Simulation summary

Within DFT-PBEsol, AuBr2ClNa4 (#10) is found to have a static relative permittivity of 7.
Within DFT (r2SCAN), Pb3Se2Te3Zn2 (#8) is found to have an atomic volume of 33 Å3/atom.
Within DFT (r2SCAN), RuRhGa2 (P4/mmm) (on the lattice of RuRhAl2) is found to have an average nearest-neighbor distance of 2.578 Å and a mean bond length between the Ga site and its 8 nearest neighbours of 2.578 Å.
Within DFT (r2SCAN), BeOsSn (#107) is found to have a density ρ of 12.19 g/cm^3, an average nearest-neighbor distance of 2.483 Å, an a-axis length of 3.142 Å, a unit-cell parameter c of 8.774 Å and a mean bond length between the Sn site and its 10 nearest neighbours of 2.783 Å.
Within hybrid DFT (HSE06), VNi (P21/m) (remark: without LO-TO splitting) is found to have a maximum zone-center phonon frequency (no LO-TO splitting) of 309 cm-1.
PbSnTe2 (#166) was studied in hybrid DFT (HSE06), where its calculated VBM–CBM gap equals 0.7 eV.
CdSe2Te2Zn3 (#6) was studied in SOGGA, where its formation energy equals -0.4 eV per atom.
Pb3SSnTe3 (#160) (+1% uniaxial strain along [0001]) was studied in PET-OMAD-S (machine-learned potential), where its frequency of the lowest Γ-point optical mode (negative values denote imaginary frequencies) equals 35.48 cm-1.
Within DFT-PBEsol, Al2AsP (#115) is found to have a maximum phonon frequency at Γ (simulation cell) of 413.6 cm-1.
Within hybrid DFT (HSE06), Al2Zr (#191) is found to have a D(E) averaged from about 0.4 eV below to about 0.4 eV above EF of 0.346 states/eV per atom.
AuCuO4Sr2 (#123) was studied in DFT-PBEsol (remark: without LO-TO splitting), where its maximum zone-center phonon frequency (no LO-TO splitting) equals 694 cm-1.
Within DFT-PBEsol, GaNZr2 (#160) is found to have an elastic stiffness constant C13 of 97.56 GPa, an elastic stiffness constant C33 of 261.5 GPa, an elastic stiffness constant C44 of 99.41 GPa, a Drude plasma energy ħω_p averaged over directions of 3.819 eV, a Drude plasma frequency for light polarized in the basal plane of 4.174 eV and a Drude ħω_p (c-axis component) of 2.985 eV.